Simulation summary

* Nb3TaC2 (No. 31): vdW-DF2 (remark: doubtful: it includes the strain energy of another functional's geometry) ΔHf -0.50 eV per atom
* CsCl-type RhIn (Pm-3m), Fe substituting for In, 1 in 16: r2SCAN ΔE_sub 0.74 eV
* GaRhYCa(010) surface (No. 38), 4.0 Å film: r2SCAN surface energy 0.97 J m⁻²
* Au5Ag3In6Sn2 (Pmm2), neutral Au-on-In antisite (site 4 of 4), 32-atom cell: r2SCAN electronic DOS in a window of about ±0.4 eV centered on the Fermi energy 0.323 states/eV per atom
* ZrHfAsP (No. 186), sodium replacing zirconium (NaZr), 1 in 8: OFR2 electronic DOS in a window of about ±0.4 eV centered on the Fermi energy 0.342 states/eV per atom
* Mo5Ta7W4 (No. 215): EAM (force field) transverse sound velocity vt of the polycrystalline aggregate 2.534 km s⁻¹, θD from elastic constants 330.9 K
* Al7InAs8 (No. 25), neutral arsenic vacancy (VAs) (site 2 of 6), 32-atom cell, from the pure elements: PBEsol E_f 4.10 eV
* Zr2CaTeO8 (No. 65), phosphorus replacing oxygen (PO) (next to 1 Ca, 1 O and 2 Zr), 6.25% P: r2SCAN a 6.698 Å, length of lattice vector b 6.863 Å, length of lattice vector c 6.806 Å, mean dopant–neighbour distance over the 4 closest atoms 2.775 Å, volumetric strain based on volume per atom 1.548 %
* NaICl2(10-10) surface (No. 194), 3.8 Å film: HSE06 surface energy 0.07 J m⁻²
* NiScC2, slab cut parallel to the (100) plane, about 8 Å thick, with Cu for the outermost Ni: PBEsol electronic DOS in a window of about ±0.2 eV centered on the Fermi energy 0.547 states/eV per atom, spin polarization ratio near the Fermi energy 21.79 %, maximum local spin moment 0.054 μB
* AlTi3C (No. 63), nitrogen replacing carbon (NC), 1 in 6: PBEsol electronic DOS in a window of about ±0.4 eV centered on the Fermi energy 0.685 states/eV per atom
* Mo3Ti4 (No. 12): r2SCAN minimum nearest-neighbour distance 2.641 Å
* WTaGe2Si2 (No. 123), neutral germanium-on-tungsten antisite defect (GeW), 24-atom cell, from the pure elements: r2SCAN E_f 4.64 eV
* Mn6MoTi5, slab cut parallel to the (001) plane, about 12 Å thick ({110} on the underlying cubic axes), with Hf for the outermost Ti: PBEsol vacuum work function 4.34 eV
* rutile MgF2 (P42/mnm), (100) surface, 13.9 Å film: HSE12 IP 11.64 eV
* InGa4Bi, (11-20) film, about 7 Å thick, with Zn for the outermost Ga: PBEsol (remark: doubtful) vacuum work function 4.15 eV
* Tl3Lu5 (No. 193), neutral oxygen interstitial defect (O_i), 32-atom cell, Tl-rich: r2SCAN E_f -5.86 eV
* SnV7 (No. 139): MACE-MPA-0 (machine-learned potential) elastic stiffness coefficient c44 43.42 GPa, polycrystalline Poisson's ratio ν (Hill average) 0.362, longitudinal sound velocity vl (polycrystalline) 5.754 km s⁻¹, transverse sound velocity vt of the polycrystalline aggregate 2.677 km s⁻¹, θD from elastic constants 370.0 K
* Mg2Zn5CdSe8 (I-4m2), far pair: MS0 (remark: doubtful: it includes the strain energy of another functional's geometry) E(pair) − E(isolated defects) -0.089 eV
* Sc2CuAl (P4/mmm): LDA elastic stiffness coefficient c33 124.1 GPa, elastic stiffness coefficient c44 75.93 GPa, polycrystalline Poisson's ratio ν (Hill average) 0.280
* TiNaCs2F6 (No. 225), neutral native titanium interstitial (Ti_i), 30-atom cell, from the pure elements: SevenNet-0 (machine-learned potential) E_f 4.10 eV
* GaAlTiCd (No. 25): r2SCAN+SOC electronic DOS in a window of about ±0.4 eV centered on the Fermi energy 0.345 states/eV per atom
* Ta2Sr2O7(110) surface (No. 12), 11.2 Å film: HSE06 surface energy 0.55 J m⁻²
* fcc Cu, substitutional bismuth (BiCu), 1 in 27: HSE06 (remark: doubtful) electronic DOS in a window of about ±0.4 eV centered on the Fermi energy 0.258 states/eV per atom